Computed values

intermetallic Pd6InSn (space group P4/mmm, tetragonal); r2SCAN; DOS at the Fermi level (SOC included): 0.63 per eV per atom
barium scandium rhodium oxide (Ba2ScRhO6) (space group Fm-3m, cubic); r2SCAN; reflectivity (450 nm): 13 %; reflectivity (550 nm): 9 %; reflectivity (633 nm): 24 %; reflectivity (650 nm): 26 %
Rb3Sc2ThTe6 (space group C2/m); r²SCAN+rVV10; NN Sc–Te separation: 2.99 Å; NN Th–Te separation: 3.13 Å; NN Rb–Te separation: 3.52 Å
barium platinum arsenide (Ba2PtAs2) (space group C2/m, monoclinic); r²SCAN+rVV10; plasma frequency: 2.20 eV; root-mean-square Fermi velocity: 3.74 ×10⁵ m/s; resistivity–mean free path product (ρλ): 44.1 ×10⁻¹⁶ Ω m²; ħω_p,min: 0.82 eV; ωp,max: 3.45 eV; resistivity–mean free path product along the best axis: 21.1 ×10⁻¹⁶ Ω m²
yttrium scandium hafnium phosphide (YScHf2P4) (space group P2/m, monoclinic); r2SCAN; CIELAB lightness: 64; CIELAB a*: 0.00; b* coordinate in CIELAB colour space: -7; C* value in CIELAB color space: 7
intermetallic Hf2Ni6Pt (space group C2/m, monoclinic); r2SCAN; ΔEf: -0.48 eV per atom
CdIn2Se2S2 (space group C2, monoclinic); r²SCAN+rVV10; electron mass 8° off the a-axis: 0.16 m_e; electron effective mass along a direction 8° from the reciprocal axis c*: 0.19 m_e; electron effective mass along the b axis: 0.21 m_e
Sr3CaCl4F4 (space group P4mm, tetragonal); r2SCAN; NN Ca–F separation: 2.39 Å; NN Sr–F separation: 2.47 Å; NN Ca–Cl separation: 3.01 Å; NN Sr–Cl separation: 3.05 Å
ThP2O7 (space group Pa-3); r²SCAN with spin–orbit coupling; spin-orbit-induced spin splitting in the valence band: 0.00 meV; valence-band spin-splitting constant: 0.00 eV Å; spin splitting of the conduction band: 0.00 meV; spin-splitting parameter α of the conduction band: 0.00 eV Å
strontium vanadium ruthenium arsenide (SrVRuAs2) (space group I-4m2, tetragonal); r2SCAN; size of the V NMR quadrupolar coupling CQ: 4.01 MHz; highest pure quadrupole resonance frequency of vanadium: 0.787 MHz; EFG Vzz (Ru): 4.00 ×10²¹ V/m²; asymmetry parameter η of the Ru EFG tensor: 0.34; size of the Ru NMR quadrupolar coupling CQ: 44.5 MHz; highest pure quadrupole resonance frequency of ruthenium: 13.1 MHz
In(SeO4)F (space group C2/m, monoclinic); r2SCAN; average In Bader charge: 2.18 e; average Se Bader charge: 3.08 e; average O Bader charge: -1.13 e; average F Bader charge: -0.74 e
intermetallic Sr3Cu4Ga2 (space group C2/m, monoclinic); r2SCAN (remark: metallic, and in good metals electrons carry most of the heat); Pugh's ratio B/G: 2.10; longitudinal speed of sound: 3.85 km s⁻¹; transverse wave speed cT: 2.08 km s⁻¹; Debye-averaged speed of sound: 2.32 km s⁻¹; θ_Debye: 246 K; minimal lattice thermal conductivity (k_min): 0.57 W m-1 K-1
CuPO4 (space group I-4, tetragonal); r2SCAN; total magnetic moment per atom: 0.00 μB/atom
LaBiO2Se (space group P21/m); r2SCAN; C46: -7.7 GPa
bismuth titanium oxide (Bi2TiO5) (space group Pnma, orthorhombic); r2SCAN; hole effective mass along [010]: 0.76 m_e; a-axis hole effective mass: 3.3 m_e
intermetallic YAu3Ga3 (space group P2_1/m, monoclinic); r2SCAN; EFG Vzz (Y): 4.27 ×10²¹ V/m²; asymmetry parameter η of the Y EFG tensor: 0.39
protactinium silicide (PaSi2) (space group P6/mmm, hexagonal); r2SCAN; imaginary part of the interband dielectric function at 0.5 eV: 74; imaginary part of the interband dielectric function at 0.75 eV: 64; imaginary part of the interband dielectric function at 1 eV: 46; imaginary part of the interband dielectric function at 1.25 eV: 33; imaginary part of the interband dielectric function at 1.5 eV: 21; imaginary part of the interband dielectric function at 2 eV: 13
BaGeS3 (space group C2/m, monoclinic); r²SCAN+rVV10; C46: 3.6 GPa
intermetallic Sc4FeZn (space group C2/c, monoclinic); r2SCAN; total magnetic moment per atom: 0.00 μB/atom
sodium actinium technetium oxide (NaAcTc2O8) (space group I-4, tetragonal); HSE06; computed band gap Eg: 1.51 eV
intermetallic Hf2VCo3 (space group R-3m, rhombohedral); r2SCAN; volume: 13.8 Å^3/atom
intermetallic Sc3FeAg (space group P2_1/m, monoclinic); r2SCAN; shear elastic modulus: 27.9 GPa; Young's modulus E: 74.2 GPa; ν: 0.33; mass density: 4.86 g/cc; bulk modulus: 71.6 GPa; A^U: 0.45
intermetallic MgFe2Rh3 (space group P4/mmm, tetragonal); r2SCAN; unscreened free-carrier plasma energy ħω_p: 4.55 eV; lowest unscreened intraband plasma energy over electric-field directions: 3.66 eV; solar-weighted absorptance of an optically thick sample: 42 %; daylight transmittance of a 10 nm film: 13 %; energy width ΔE of the hyperbolic window: 0.00 eV; avg. Im ε_inter for λ from 800 to 2500 nm: 23
intermetallic Mg6AuZn2 (space group P-3m1, trigonal); r2SCAN; Bader volume averaged over Mg sites: 8.8 Å^3; Bader volume averaged over Au sites: 37.9 Å^3; Bader volume averaged over Zn sites: 39.8 Å^3